DFT results

1. KLaZrNbO6 (F-43m), under 10 GPa: PBEsol density of states within about 0.2 eV of the Fermi level 0.224 states/eV per atom
2. Ga3AlN3Sb (P3m1), +3% (0001) biaxial strain, out-of-plane dimension fixed: rev-vdW-DF2 (remark: doubtful) density of states within about 0.2 eV of the Fermi level 0.124 states/eV per atom
3. PdNiSi2 (P21/m), +1.5% (001) biaxial strain, out-of-plane dimension fixed: PBEsol density of states within about 0.2 eV of the Fermi level 0.310 states/eV per atom, energy relative to the unstrained cell 6.978 meV/atom, mean in-plane stress, positive in tension 5.599 GPa
4. WMoGe2Si2 (Cm), (010) plane strained biaxially by +1.2%: optB88-vdW density of states within about 0.2 eV of the Fermi level 0.171 states/eV per atom